Relaxed structures from a DFT study of Te on Si's site next to interstitial O in Si (Fd-3m)

They can include metastable forms and reference structures, such as a clean host or a free molecule. Learned potentials proposed many of the starting structures, and made any amorphous part.

A periodic cell (OSi215Te, charge +1, net moment 1 μB), relaxed in HSE06:
217
Lattice="16.3327 0 0 0 0 16.3327 0 -16.3327 0" pbc="T T T"
Si 0.729 -4.793 0.631
Si 6.122 -15.65 0.68
Si 11.5 -15.59 0.671
Si 3.41 -12.92 0.682
Si 8.82 -12.906 0.682
Si 14.275 -12.885 0.696
Si 0.682 -10.202 0.683
Si 6.119 -10.205 0.681
Si 11.558 -10.193 0.684
Si 3.413 -7.496 0.678
Si 8.832 -7.493 0.683
Si 14.293 -7.492 0.678
Si 6.124 -4.766 0.678
Si 11.535 -4.8 0.694
Si 3.407 -2.049 0.657
Si 8.832 -2.039 0.683
Si 0.709 -15.51 0.802
Te 14.154 -2.009 0.818
Si 4.762 -14.29 2.041
Si 2.043 -11.562 2.044
Si 7.47 -11.557 2.05
Si 4.766 -8.849 2.046
Si 10.2 -8.839 2.047
Si 15.653 -8.846 2.045
Si 2.054 -6.134 2.044
Si 7.482 -6.123 2.042
Si 12.932 -6.134 2.04
Si 4.762 -3.4 2.038
Si 10.196 -3.397 2.04
Si 2.044 -0.685 2.031
Si 7.477 -0.676 2.046
Si 10.163 -14.255 2.063
Si 15.625 -14.2 2.11
Si 12.913 -11.541 2.058
Si 15.83 -3.561 2.205
Si 12.698 -0.47 2.273
Si 3.402 -15.653 3.399
Si 8.826 -15.646 3.415
Si 0.684 -12.881 3.447
Si 6.116 -12.927 3.406
Si 11.559 -12.915 3.412
Si 3.405 -10.207 3.404
Si 8.841 -10.203 3.406
Si 14.287 -10.193 3.414
Si 0.682 -7.487 3.402
Si 6.125 -7.485 3.402
Si 11.564 -7.483 3.407
Si 3.405 -4.761 3.4
Si 8.845 -4.765 3.403
Si 14.278 -4.8 3.437
Si 0.716 -2.014 3.448
Si 6.121 -2.042 3.403
Si 14.301 -15.59 3.471
Si 11.491 -2.056 3.481
Si 2.039 -14.291 4.763
Si 7.473 -14.283 4.773
Si 12.908 -14.255 4.808
Si 4.759 -11.568 4.767
Si 10.199 -11.559 4.773
Si 15.643 -11.541 4.79
Si 2.043 -8.848 4.762
Si 7.483 -8.844 4.766
Si 12.925 -8.839 4.772
Si 4.766 -6.125 4.759
Si 10.208 -6.12 4.764
Si 15.659 -6.143 4.783
Si 2.062 -3.406 4.783
Si 7.484 -3.401 4.761
Si 12.932 -3.397 4.776
Si 4.763 -0.679 4.764
Si 10.16 -0.664 4.811
Si 15.647 -0.673 4.787
Si 6.118 -15.651 6.13
Si 0.684 -15.644 6.135
Si 11.557 -15.646 6.145
Si 3.402 -12.933 6.125
Si 8.842 -12.927 6.13
Si 0.685 -10.202 6.132
Si 6.124 -10.208 6.124
Si 11.566 -10.203 6.131
Si 3.407 -7.489 6.117
Si 8.848 -7.486 6.124
Si 14.289 -7.493 6.14
Si 0.683 -4.764 6.127
Si 6.13 -4.768 6.117
Si 11.569 -4.765 6.127
Si 3.417 -2.039 6.137
Si 8.823 -2.046 6.148
Si 14.289 -2.039 6.14
Si 14.29 -12.906 6.152
Si 4.759 -14.291 7.491
Si 10.198 -14.283 7.499
Si 15.651 -14.286 7.493
Si 2.041 -11.574 7.484
Si 7.482 -11.567 7.489
Si 12.922 -11.557 7.502
Si 15.651 -8.86 7.484
Si 4.765 -8.849 7.483
Si 10.206 -8.844 7.489
Si 2.047 -6.133 7.477
Si 7.489 -6.126 7.483
Si 12.93 -6.123 7.49
Si 4.778 -3.407 7.48
Si 10.211 -3.401 7.488
Si 15.656 -3.406 7.489
Si 2.046 -0.68 7.489
Si 7.479 -0.676 7.493
Si 12.926 -0.676 7.495
Si 14.292 -15.65 8.85
Si 6.124 -12.933 8.848
Si 3.408 -10.218 8.841
Si 8.847 -10.208 8.847
Si 0.69 -7.513 8.821
Si 6.131 -7.492 8.841
Si 11.57 -7.485 8.846
Si 3.419 -4.776 8.827
Si 8.854 -4.768 8.841
Si 14.294 -4.766 8.847
Si 0.687 -2.046 8.843
Si 6.135 -2.047 8.837
Si 3.4 -15.653 8.853
Si 8.842 -15.651 8.854
Si 0.681 -12.929 8.851
Si 11.565 -12.927 8.855
Si 14.29 -10.205 8.853
Si 11.569 -2.042 8.851
Si 2.036 -14.292 10.216
Si 7.481 -14.291 10.213
Si 12.931 -14.29 10.21
Si 4.764 -11.575 10.208
Si 10.204 -11.568 10.212
Si 15.652 -11.564 10.205
Si 2.047 -8.861 10.197
Si 7.489 -8.849 10.207
Si 12.926 -8.849 10.206
Si 15.653 -6.172 10.162
Si 4.772 -6.133 10.2
Si 10.212 -6.125 10.206
Si 2.06 -3.419 10.179
Si 7.492 -3.407 10.193
Si 12.934 -3.4 10.21
Si 4.787 -0.683 10.184
Si 10.208 -0.679 10.209
Si 15.658 -0.682 10.2
Si 0.718 -4.85 11.483
Si 3.453 -2.068 11.519
Si 0.679 -15.665 11.573
Si 6.119 -15.653 11.571
Si 11.573 -15.653 11.57
Si 3.4 -12.932 11.572
Si 8.846 -12.933 11.569
Si 14.29 -12.919 11.561
Si 0.682 -10.209 11.565
Si 6.131 -10.218 11.564
Si 11.568 -10.207 11.567
Si 3.42 -7.512 11.552
Si 8.854 -7.489 11.565
Si 14.293 -7.497 11.559
Si 6.144 -4.776 11.553
Si 11.572 -4.761 11.566
Si 8.835 -2.039 11.555
Si 14.315 -2.049 11.565
Si 15.699 -3.503 12.807
Si 4.756 -14.292 12.935
Si 10.208 -14.291 12.933
Si 15.658 -14.269 12.923
Si 2.043 -11.565 12.929
Si 7.487 -11.574 12.93
Si 12.928 -11.562 12.929
Si 4.775 -8.861 12.925
Si 15.653 -8.851 12.925
Si 10.209 -8.848 12.929
Si 2.063 -6.159 12.909
Si 7.495 -6.133 12.925
Si 12.928 -6.134 12.918
Si 4.792 -3.419 12.912
Si 10.189 -3.406 12.91
Si 2.113 -0.696 12.859
Si 7.483 -0.68 12.926
Si 12.941 -0.685 12.928
Si 0.907 -2.291 14.064
Si 14.34 -4.793 14.242
Si 3.399 -15.665 14.293
Si 8.836 -15.644 14.288
Si 14.169 -15.509 14.263
Si 0.676 -12.915 14.295
Si 6.12 -12.929 14.29
Si 11.524 -12.881 14.288
Si 3.406 -10.209 14.289
Si 8.839 -10.201 14.287
Si 14.288 -10.202 14.289
Si 0.691 -7.498 14.28
Si 6.151 -7.512 14.282
Si 11.57 -7.487 14.29
Si 3.488 -4.85 14.254
Si 8.845 -4.764 14.289
Si 6.128 -2.046 14.284
Si 11.523 -2.014 14.255
O 16.227 -1.51 15.071
Si 12.767 -3.561 15.474
Si 2.049 -14.269 15.646
Si 10.188 -6.143 15.645
Si 15.66 -6.143 15.645
Si 2.164 -3.502 15.606
Si 7.482 -3.406 15.649
Si 4.772 -0.682 15.646
Si 7.478 -14.285 15.653
Si 12.861 -14.199 15.679
Si 4.767 -11.564 15.652
Si 15.649 -11.554 15.655
Si 10.182 -11.541 15.661
Si 2.047 -8.851 15.651
Si 7.487 -8.86 15.653
Si 12.926 -8.846 15.651
Si 4.81 -6.172 15.652
Si 10.184 -0.673 15.658
Si 15.521 -0.261 15.782

A periodic cell (OSi215Te, charge +2), relaxed in HSE06:
217
Lattice="16.3327 0 0 0 0 16.3327 0 -16.3327 0" pbc="T T T"
Si 0.679 -15.646 0.685
Si 6.124 -15.649 0.683
Si 11.557 -15.646 0.696
Si 3.406 -12.931 0.679
Si 8.845 -12.929 0.684
Si 14.285 -12.918 0.696
Si 0.681 -10.204 0.691
Si 6.128 -10.212 0.677
Si 11.568 -10.206 0.684
Si 3.408 -7.495 0.672
Si 8.851 -7.489 0.677
Si 14.289 -7.485 0.683
Si 0.679 -4.768 0.682
Si 6.134 -4.769 0.672
Si 11.57 -4.767 0.679
Si 3.408 -2.039 0.682
Si 8.843 -2.042 0.69
Si 14.285 -2.04 0.685
Si 4.764 -14.289 2.041
Si 15.649 -14.287 2.043
Si 2.042 -11.575 2.036
Si 7.486 -11.57 2.042
Si 4.768 -8.854 2.035
Si 15.647 -8.856 2.035
Si 10.209 -8.847 2.042
Si 2.046 -6.138 2.026
Si 7.493 -6.129 2.035
Si 12.928 -6.125 2.041
Si 4.777 -3.406 2.026
Si 10.214 -3.403 2.036
Si 15.649 -3.405 2.036
Si 2.044 -0.677 2.036
Si 7.495 -0.676 2.035
Si 12.926 -0.677 2.043
Si 10.202 -14.285 2.053
Si 12.924 -11.563 2.052
Si 3.404 -15.652 3.397
Si 8.846 -15.652 3.408
Si 14.288 -15.649 3.399
Si 0.679 -12.927 3.399
Si 6.128 -12.935 3.401
Si 11.568 -12.929 3.409
Si 3.412 -10.225 3.39
Si 8.851 -10.212 3.4
Si 14.291 -10.207 3.408
Si 0.69 -7.513 3.374
Si 6.137 -7.498 3.39
Si 11.574 -7.489 3.401
Si 3.421 -4.782 3.371
Si 8.864 -4.773 3.39
Si 14.291 -4.765 3.397
Si 6.153 -2.051 3.374
Si 0.683 -2.044 3.385
Si 11.566 -2.04 3.399
Si 2.042 -8.874 4.741
Si 15.648 -6.173 4.713
Si 4.776 -6.137 4.743
Si 2.059 -3.42 4.712
Si 7.513 -3.403 4.741
Si 4.813 -0.676 4.712
Si 15.656 -0.684 4.746
Si 2.043 -14.285 4.756
Si 7.487 -14.29 4.766
Si 12.932 -14.293 4.766
Si 4.768 -11.579 4.76
Si 10.209 -11.57 4.766
Si 15.65 -11.573 4.764
Si 7.493 -8.854 4.759
Si 12.93 -8.848 4.766
Si 10.218 -6.129 4.76
Si 12.924 -3.403 4.756
Si 10.212 -0.678 4.764
Si 0.713 -4.836 6.025
Si 3.476 -2.074 6.024
Si 6.125 -15.653 6.123
Si 11.577 -15.656 6.126
Si 0.67 -15.646 6.104
Si 3.401 -12.931 6.123
Si 8.852 -12.935 6.123
Si 14.295 -12.938 6.126
Si 0.682 -10.215 6.119
Si 6.137 -10.224 6.114
Si 11.574 -10.213 6.123
Si 3.432 -7.533 6.085
Si 8.863 -7.498 6.114
Si 14.292 -7.486 6.123
Si 6.172 -4.793 6.085
Si 11.571 -4.762 6.123
Si 8.854 -2.043 6.119
Si 14.285 -2.031 6.104
Si 15.623 -3.539 7.339
Si 2.179 -0.651 7.338
Si 2.033 -6.198 7.422
Si 4.837 -3.394 7.422
Si 4.762 -14.29 7.485
Si 10.212 -14.292 7.486
Si 15.65 -14.294 7.503
Si 2.04 -11.572 7.483
Si 7.492 -11.577 7.483
Si 12.931 -11.573 7.486
Si 4.778 -8.872 7.478
Si 10.216 -8.853 7.483
Si 15.647 -8.857 7.476
Si 7.511 -6.139 7.478
Si 12.929 -6.123 7.485
Si 10.211 -3.401 7.483
Si 7.496 -0.675 7.476
Si 12.933 -0.678 7.503
Si 0.79 -2.15 8.414
Si 3.632 -4.993 8.652
Si 8.849 -15.648 8.846
Si 0.673 -12.92 8.848
Si 6.125 -12.93 8.845
Si 11.537 -12.897 8.848
Si 3.408 -10.22 8.841
Si 8.851 -10.212 8.84
Si 14.287 -10.21 8.846
Si 0.689 -7.515 8.842
Si 6.176 -7.536 8.826
Si 11.569 -7.486 8.845
Si 8.859 -4.769 8.841
Si 6.154 -2.05 8.842
Si 11.559 -2.034 8.848
Si 3.392 -15.644 8.854
Si 14.201 -15.562 8.869
Si 14.283 -4.753 8.855
O 0.063 -1.418 9.623
Si 2.014 -14.283 10.216
Si 7.493 -14.281 10.203
Si 12.865 -14.226 10.238
Si 4.764 -11.574 10.208
Si 10.192 -11.553 10.214
Si 15.643 -11.565 10.212
Si 2.045 -8.869 10.205
Si 7.509 -8.87 10.213
Si 12.92 -8.854 10.203
Si 4.848 -6.209 10.226
Si 15.62 -6.168 10.175
Si 10.213 -6.125 10.208
Te 2.166 -3.527 10.163
Si 7.508 -3.405 10.205
Si 12.922 -3.376 10.216
Si 10.204 -0.671 10.212
Si 4.807 -0.648 10.175
Si 15.404 -0.432 10.461
Si 6.143 -15.633 11.578
Si 11.536 -15.63 11.586
Si 3.398 -12.932 11.565
Si 8.837 -12.917 11.574
Si 14.269 -12.897 11.586
Si 0.676 -10.213 11.573
Si 6.123 -10.21 11.567
Si 11.556 -10.198 11.574
Si 3.401 -7.506 11.56
Si 8.849 -7.484 11.567
Si 14.272 -7.504 11.578
Si 6.145 -4.761 11.56
Si 11.571 -4.759 11.566
Si 8.852 -2.037 11.573
Si 0.63 -15.524 11.668
Si 0.531 -4.894 11.701
Si 14.164 -1.991 11.667
Si 3.533 -1.892 11.7
Si 4.761 -14.285 12.928
Si 10.186 -14.273 12.945
Si 2.039 -11.57 12.932
Si 7.478 -11.563 12.935
Si 12.912 -11.547 12.945
Si 4.767 -8.851 12.933
Si 15.649 -8.853 12.932
Si 10.202 -8.839 12.935
Si 7.49 -6.128 12.933
Si 12.924 -6.122 12.928
Si 10.209 -3.4 12.932
Si 7.492 -0.677 12.932
Si 15.61 -14.201 13.017
Si 2.063 -6.156 12.963
Si 4.795 -3.423 12.963
Si 15.605 -3.343 12.958
Si 1.982 -0.633 12.958
Si 12.841 -0.639 13.016
Si 3.408 -15.64 14.299
Si 8.838 -15.645 14.302
Si 14.267 -15.628 14.326
Si 0.678 -12.883 14.338
Si 6.122 -12.927 14.293
Si 11.56 -12.92 14.301
Si 3.403 -10.212 14.288
Si 8.844 -10.205 14.293
Si 14.284 -10.199 14.303
Si 0.67 -7.504 14.308
Si 6.127 -7.488 14.287
Si 11.566 -7.483 14.293
Si 3.398 -4.759 14.309
Si 8.851 -4.764 14.288
Si 14.279 -4.769 14.299
Si 0.674 -2.035 14.319
Si 6.143 -2.031 14.307
Si 11.522 -2.039 14.337
Si 2.035 -14.283 15.659
Si 7.478 -14.285 15.657
Si 12.911 -14.272 15.679
Si 4.763 -11.569 15.652
Si 10.202 -11.562 15.659
Si 15.642 -11.543 15.68
Si 2.046 -8.859 15.655
Si 7.486 -8.847 15.652
Si 12.924 -8.839 15.657
Si 4.771 -6.132 15.65
Si 10.208 -6.124 15.652
Si 15.65 -6.124 15.656
Si 2.039 -3.4 15.666
Si 7.498 -3.407 15.655
Si 12.922 -3.396 15.659
Si 4.763 -0.678 15.656
Si 10.183 -0.67 15.68
Si 15.638 -0.666 15.665

A periodic cell (OSi215Te, charge +2), relaxed in HSE06:
217
Lattice="16.3327 0 0 0 0 16.3327 0 -16.3327 0" pbc="T T T"
Si 0.728 -4.792 0.621
Si 6.122 -15.65 0.679
Si 11.495 -15.589 0.672
Si 3.409 -12.923 0.681
Si 8.819 -12.908 0.681
Si 14.274 -12.88 0.698
Si 0.684 -10.203 0.683
Si 6.118 -10.203 0.681
Si 11.556 -10.193 0.684
Si 3.411 -7.493 0.674
Si 8.835 -7.49 0.684
Si 14.293 -7.5 0.678
Si 6.124 -4.767 0.678
Si 11.537 -4.797 0.701
Si 3.41 -2.05 0.653
Si 8.825 -2.04 0.683
Si 0.71 -15.505 0.817
Te 14.166 -1.997 0.805
Si 4.762 -14.29 2.04
Si 2.042 -11.564 2.043
Si 4.763 -8.847 2.045
Si 10.199 -8.839 2.047
Si 15.654 -8.849 2.046
Si 2.054 -6.134 2.047
Si 7.481 -6.123 2.042
Si 12.934 -6.143 2.037
Si 4.762 -3.4 2.037
Si 10.188 -3.395 2.039
Si 2.05 -0.689 2.031
Si 7.474 -0.675 2.047
Si 10.16 -14.252 2.07
Si 15.62 -14.191 2.114
Si 7.469 -11.557 2.05
Si 12.911 -11.538 2.06
Si 15.802 -3.535 2.172
Si 12.701 -0.486 2.271
Si 3.404 -15.652 3.4
Si 8.821 -15.645 3.417
Si 6.115 -12.927 3.407
Si 11.557 -12.91 3.415
Si 3.404 -10.208 3.403
Si 8.84 -10.203 3.407
Si 14.287 -10.193 3.416
Si 0.683 -7.49 3.402
Si 6.125 -7.486 3.402
Si 11.562 -7.485 3.41
Si 3.409 -4.763 3.4
Si 8.842 -4.768 3.406
Si 14.27 -4.797 3.434
Si 0.713 -2.009 3.446
Si 6.12 -2.042 3.403
Si 14.299 -15.589 3.476
Si 0.685 -12.88 3.452
Si 11.485 -2.06 3.487
Si 2.041 -14.291 4.764
Si 7.47 -14.282 4.776
Si 12.901 -14.252 4.811
Si 4.759 -11.568 4.767
Si 10.196 -11.557 4.776
Si 15.643 -11.541 4.792
Si 2.044 -8.85 4.763
Si 7.482 -8.844 4.766
Si 12.924 -8.839 4.773
Si 4.767 -6.128 4.761
Si 10.206 -6.122 4.766
Si 15.663 -6.142 4.782
Si 2.06 -3.413 4.782
Si 7.484 -3.401 4.761
Si 12.932 -3.395 4.784
Si 4.764 -0.679 4.764
Si 10.157 -0.66 4.814
Si 15.643 -0.676 4.793
Si 6.117 -15.65 6.131
Si 0.686 -15.643 6.135
Si 3.403 -12.933 6.126
Si 8.84 -12.926 6.132
Si 0.685 -10.202 6.134
Si 6.124 -10.209 6.125
Si 11.565 -10.203 6.132
Si 3.408 -7.492 6.117
Si 8.846 -7.487 6.125
Si 14.287 -7.49 6.136
Si 0.683 -4.766 6.131
Si 6.131 -4.769 6.117
Si 11.566 -4.768 6.129
Si 3.413 -2.038 6.132
Si 8.824 -2.047 6.147
Si 14.288 -2.04 6.146
Si 11.555 -15.645 6.15
Si 14.291 -12.908 6.152
Si 4.759 -14.29 7.491
Si 10.196 -14.282 7.502
Si 15.651 -14.287 7.493
Si 2.042 -11.575 7.485
Si 7.481 -11.567 7.49
Si 12.921 -11.557 7.503
Si 4.765 -8.851 7.483
Si 15.652 -8.858 7.482
Si 10.205 -8.844 7.489
Si 2.049 -6.137 7.477
Si 7.489 -6.127 7.483
Si 12.929 -6.123 7.49
Si 4.777 -3.408 7.476
Si 10.21 -3.401 7.488
Si 15.656 -3.407 7.491
Si 2.045 -0.681 7.488
Si 7.481 -0.675 7.49
Si 12.924 -0.675 7.497
Si 14.292 -15.65 8.85
Si 6.124 -12.933 8.848
Si 3.408 -10.22 8.84
Si 8.847 -10.209 8.847
Si 0.691 -7.514 8.821
Si 6.131 -7.493 8.84
Si 11.57 -7.486 8.847
Si 3.421 -4.779 8.824
Si 8.855 -4.77 8.841
Si 14.294 -4.767 8.848
Si 0.689 -2.047 8.843
Si 6.14 -2.049 8.831
Si 3.402 -15.653 8.851
Si 8.841 -15.65 8.855
Si 0.683 -12.931 8.851
Si 11.565 -12.927 8.856
Si 14.291 -10.204 8.853
Si 11.568 -2.042 8.851
Si 2.037 -14.294 10.215
Si 7.481 -14.29 10.213
Si 12.932 -14.29 10.209
Si 4.764 -11.576 10.207
Si 10.204 -11.568 10.213
Si 15.654 -11.566 10.205
Si 2.048 -8.863 10.196
Si 7.488 -8.851 10.206
Si 12.926 -8.847 10.209
Si 15.655 -6.172 10.161
Si 4.773 -6.135 10.198
Si 10.211 -6.128 10.205
Si 2.064 -3.421 10.175
Si 7.495 -3.409 10.194
Si 12.934 -3.4 10.209
Si 4.796 -0.682 10.176
Si 10.207 -0.68 10.208
Si 15.66 -0.682 10.198
Si 3.421 -7.514 11.55
Si 0.722 -4.851 11.48
Si 3.467 -2.072 11.504
Si 0.682 -15.67 11.572
Si 6.12 -15.653 11.57
Si 11.571 -15.653 11.568
Si 3.401 -12.933 11.57
Si 8.846 -12.933 11.568
Si 14.29 -12.923 11.562
Si 0.684 -10.211 11.564
Si 6.131 -10.22 11.563
Si 11.568 -10.208 11.567
Si 8.854 -7.492 11.563
Si 14.297 -7.493 11.561
Si 6.147 -4.779 11.551
Si 11.572 -4.762 11.562
Si 14.318 -2.05 11.561
Si 8.839 -2.038 11.558
Si 15.702 -3.502 12.802
Si 2.131 -0.704 12.84
Si 4.756 -14.294 12.934
Si 10.207 -14.291 12.931
Si 15.662 -14.271 12.924
Si 2.044 -11.566 12.927
Si 7.486 -11.575 12.93
Si 12.929 -11.564 12.93
Si 4.775 -8.863 12.924
Si 10.208 -8.85 12.927
Si 15.654 -8.852 12.924
Si 2.066 -6.16 12.906
Si 7.495 -6.137 12.922
Si 12.924 -6.134 12.918
Si 4.796 -3.421 12.908
Si 10.19 -3.413 12.911
Si 7.484 -0.681 12.926
Si 12.941 -0.689 12.922
Si 0.928 -2.296 14.043
Si 3.492 -4.851 14.249
Si 14.351 -4.792 14.243
Si 3.399 -15.67 14.289
Si 8.837 -15.643 14.286
Si 14.154 -15.506 14.262
Si 0.676 -12.913 14.295
Si 6.12 -12.931 14.289
Si 11.52 -12.88 14.287
Si 3.407 -10.211 14.288
Si 8.838 -10.202 14.286
Si 14.288 -10.203 14.288
Si 0.695 -7.499 14.277
Si 6.151 -7.515 14.28
Si 11.569 -7.49 14.288
Si 8.84 -4.766 14.288
Si 6.128 -2.047 14.282
Si 11.525 -2.009 14.258
O 16.272 -1.459 15.032
Si 12.799 -3.535 15.502
Si 2.047 -14.272 15.642
Si 12.925 -8.849 15.65
Si 4.811 -6.172 15.649
Si 15.658 -6.153 15.646
Si 10.19 -6.142 15.641
Si 2.169 -3.502 15.601
Si 7.48 -3.407 15.648
Si 4.773 -0.682 15.644
Si 7.478 -14.287 15.653
Si 12.858 -14.192 15.684
Si 4.766 -11.566 15.65
Si 15.65 -11.552 15.654
Si 10.18 -11.541 15.661
Si 2.047 -8.852 15.65
Si 7.49 -8.858 15.652
Si 10.179 -0.676 15.661
Si 15.542 -0.249 15.762

A periodic cell (OSi215Te), relaxed in HSE06:
217
Lattice="16.3327 0 0 0 0 16.3327 0 -16.3327 0" pbc="T T T"
Si 0.73 -4.794 0.635
Si 6.123 -15.65 0.679
Si 11.505 -15.592 0.668
Si 3.412 -12.918 0.68
Si 8.821 -12.906 0.681
Si 14.277 -12.89 0.694
Si 0.682 -10.202 0.682
Si 6.121 -10.205 0.68
Si 11.561 -10.193 0.683
Si 3.414 -7.498 0.68
Si 8.832 -7.495 0.68
Si 14.294 -7.486 0.678
Si 6.126 -4.765 0.677
Si 11.534 -4.802 0.69
Si 3.405 -2.048 0.657
Si 8.838 -2.039 0.681
Si 0.709 -15.513 0.792
Te 14.145 -2.019 0.826
Si 4.762 -14.29 2.04
Si 2.043 -11.56 2.043
Si 7.471 -11.557 2.048
Si 4.769 -8.851 2.045
Si 10.201 -8.84 2.046
Si 15.653 -8.844 2.043
Si 2.053 -6.133 2.041
Si 7.483 -6.123 2.041
Si 12.93 -6.128 2.041
Si 4.762 -3.4 2.038
Si 10.202 -3.4 2.04
Si 2.04 -0.682 2.03
Si 7.48 -0.677 2.043
Si 10.167 -14.259 2.058
Si 15.629 -14.206 2.107
Si 12.916 -11.542 2.056
Si 15.847 -3.58 2.224
Si 12.694 -0.459 2.277
Si 3.401 -15.654 3.396
Si 8.831 -15.648 3.411
Si 0.683 -12.882 3.443
Si 6.118 -12.927 3.404
Si 11.562 -12.919 3.409
Si 3.406 -10.206 3.403
Si 8.843 -10.203 3.404
Si 14.288 -10.193 3.411
Si 0.681 -7.484 3.4
Si 6.126 -7.484 3.4
Si 11.567 -7.483 3.405
Si 3.403 -4.76 3.398
Si 8.847 -4.764 3.4
Si 14.281 -4.802 3.437
Si 0.717 -2.016 3.446
Si 6.122 -2.042 3.401
Si 14.303 -15.592 3.466
Si 11.495 -2.055 3.476
Si 2.038 -14.292 4.762
Si 7.475 -14.285 4.77
Si 12.914 -14.259 4.804
Si 4.76 -11.568 4.766
Si 10.202 -11.56 4.77
Si 15.644 -11.541 4.787
Si 2.042 -8.847 4.76
Si 7.485 -8.844 4.764
Si 12.925 -8.84 4.77
Si 4.766 -6.123 4.757
Si 10.211 -6.119 4.761
Si 15.657 -6.142 4.781
Si 2.061 -3.402 4.779
Si 7.485 -3.402 4.759
Si 12.931 -3.4 4.769
Si 4.764 -0.679 4.763
Si 10.164 -0.666 4.807
Si 15.65 -0.671 4.782
Si 6.119 -15.651 6.127
Si 0.683 -15.645 6.134
Si 11.56 -15.648 6.14
Si 3.402 -12.934 6.124
Si 8.844 -12.927 6.127
Si 0.685 -10.201 6.13
Si 6.125 -10.208 6.123
Si 11.568 -10.203 6.128
Si 3.407 -7.487 6.116
Si 8.85 -7.485 6.122
Si 14.291 -7.495 6.139
Si 0.682 -4.762 6.122
Si 6.131 -4.767 6.116
Si 11.572 -4.764 6.125
Si 3.418 -2.04 6.137
Si 8.825 -2.046 6.147
Si 14.291 -2.039 6.134
Si 14.29 -12.906 6.15
Si 4.76 -14.292 7.489
Si 10.201 -14.285 7.496
Si 15.652 -14.285 7.493
Si 2.042 -11.573 7.483
Si 7.484 -11.568 7.487
Si 12.924 -11.557 7.5
Si 15.651 -8.861 7.484
Si 4.765 -8.848 7.481
Si 10.207 -8.844 7.487
Si 2.045 -6.13 7.475
Si 7.49 -6.126 7.481
Si 12.93 -6.123 7.489
Si 4.78 -3.406 7.481
Si 10.212 -3.402 7.487
Si 15.656 -3.405 7.487
Si 2.046 -0.68 7.488
Si 7.479 -0.677 7.493
Si 12.928 -0.677 7.492
Si 14.292 -15.65 8.848
Si 0.681 -12.928 8.85
Si 6.125 -12.933 8.846
Si 3.408 -10.218 8.839
Si 8.849 -10.208 8.846
Si 0.69 -7.511 8.82
Si 6.132 -7.491 8.84
Si 11.571 -7.484 8.845
Si 3.418 -4.775 8.827
Si 8.855 -4.767 8.841
Si 14.294 -4.765 8.846
Si 0.686 -2.046 8.842
Si 6.133 -2.047 8.838
Si 11.571 -2.042 8.85
Si 3.4 -15.653 8.852
Si 8.844 -15.651 8.852
Si 11.567 -12.927 8.854
Si 14.291 -10.205 8.851
Si 2.036 -14.292 10.214
Si 7.482 -14.292 10.212
Si 12.932 -14.29 10.209
Si 4.765 -11.575 10.207
Si 10.206 -11.568 10.211
Si 15.652 -11.562 10.204
Si 2.047 -8.86 10.195
Si 12.927 -8.851 10.203
Si 7.49 -8.848 10.207
Si 15.652 -6.172 10.162
Si 4.772 -6.132 10.199
Si 10.215 -6.123 10.205
Si 2.058 -3.418 10.18
Si 7.491 -3.406 10.192
Si 12.934 -3.4 10.209
Si 4.783 -0.684 10.188
Si 10.209 -0.679 10.208
Si 15.657 -0.681 10.2
Si 0.716 -4.849 11.485
Si 3.445 -2.065 11.527
Si 0.678 -15.663 11.572
Si 6.12 -15.653 11.571
Si 11.575 -15.654 11.571
Si 3.4 -12.931 11.572
Si 8.848 -12.934 11.569
Si 14.291 -12.918 11.56
Si 0.682 -10.208 11.565
Si 6.132 -10.218 11.564
Si 11.569 -10.206 11.566
Si 3.42 -7.511 11.552
Si 8.856 -7.487 11.565
Si 14.292 -7.498 11.557
Si 6.144 -4.775 11.553
Si 11.574 -4.76 11.568
Si 8.835 -2.04 11.553
Si 14.314 -2.048 11.566
Si 15.697 -3.503 12.811
Si 4.757 -14.292 12.935
Si 10.21 -14.292 12.934
Si 15.656 -14.269 12.921
Si 2.043 -11.564 12.929
Si 7.489 -11.573 12.93
Si 12.929 -11.56 12.928
Si 4.776 -8.86 12.925
Si 15.653 -8.851 12.924
Si 10.212 -8.846 12.929
Si 2.061 -6.159 12.91
Si 7.496 -6.13 12.926
Si 12.93 -6.133 12.919
Si 4.791 -3.418 12.914
Si 10.192 -3.402 12.911
Si 2.103 -0.691 12.868
Si 7.483 -0.68 12.925
Si 12.942 -0.682 12.932
Si 0.896 -2.288 14.076
Si 14.336 -4.794 14.242
Si 3.399 -15.663 14.294
Si 8.837 -15.645 14.289
Si 14.18 -15.513 14.263
Si 0.677 -12.917 14.294
Si 6.121 -12.928 14.29
Si 11.528 -12.882 14.288
Si 3.407 -10.208 14.289
Si 8.841 -10.201 14.286
Si 14.289 -10.202 14.289
Si 0.69 -7.497 14.282
Si 6.152 -7.511 14.281
Si 11.571 -7.484 14.29
Si 3.486 -4.849 14.256
Si 8.849 -4.762 14.289
Si 6.129 -2.046 14.285
Si 11.525 -2.016 14.255
O 16.209 -1.534 15.095
Si 12.747 -3.58 15.457
Si 2.05 -14.269 15.648
Si 10.19 -6.142 15.647
Si 15.662 -6.137 15.642
Si 2.161 -3.503 15.607
Si 7.485 -3.405 15.648
Si 4.771 -0.681 15.647
Si 7.479 -14.285 15.652
Si 12.865 -14.206 15.675
Si 4.768 -11.562 15.652
Si 15.65 -11.554 15.654
Si 10.184 -11.541 15.66
Si 2.047 -8.851 15.651
Si 7.487 -8.861 15.653
Si 12.928 -8.844 15.651
Si 4.81 -6.172 15.652
Si 10.189 -0.671 15.654
Si 15.51 -0.266 15.794
